At the AMSET without the carriers' screening of phonons (r2SCAN's bands fitted to HSE06's, with spin-orbit coupling) level, Sc2CaSe4 (space group P2/m, monoclinic) shows a relative contribution of polar optical phonons to electron scattering in the pure crystal at 300 K of 99 %, an AMSET n-type PF_best/PF_worst at 300 K and the optimal doping for the best axis of 3.4, a maximum n-type power factor along the best axis at 300 K (AMSET) of 6.1 μW/(cm K²), an electrical conductivity at an electron concentration of 10¹⁹ cm⁻³ and 300 K (AMSET) of 52 S/cm and a μn from AMSET at 300 K and 10¹⁹ electrons/cm³ of 32 cm²/(V s). At the AMSET without the carriers' screening of phonons (r2SCAN's bands fitted to HSE06's, with spin-orbit coupling) level, BeCdGe2P4 (space group I-4) shows a relative contribution of polar optical phonons to electron scattering in the pure crystal at 300 K of 91 %, an AMSET n-type PF_best/PF_worst at 300 K and the optimal doping for the best axis of 1.0, a maximum n-type power factor along the best axis at 300 K (AMSET) of 23.1 μW/(cm K²), an electrical conductivity at an electron concentration of 10¹⁹ cm⁻³ and 300 K (AMSET) of 400 S/cm and a μn from AMSET at 300 K and 10¹⁹ electrons/cm³ of 250 cm²/(V s).